Computed values

We ran DD-RSH-CAM on Sr_Si in Si2CN4 (silicon carbodiimide nitride) (Aea2) and found that its most positive thermodynamically stable charge state is 4 e and its lower end of the stable charge-state range is -2 e.